Simulation summary

* GaAs (gallium(III) arsenide) (F$\bar{4}$3m), uniaxial tension along [100] superimposed on a constant hydrostatic pressure of 8 GPa, other stress components relaxed, stress and strain relative to the hydrostatic state: DFT-r2SCAN (remark: past the first instability in r2SCAN) Cauchy stress at 27.5% tensile strain 25.8 GPa, Cauchy stress at 28.7% tensile strain 25.9 GPa, Cauchy stress at 30% tensile strain 25.7 GPa, Cauchy stress at 32.5% tensile strain 24.2 GPa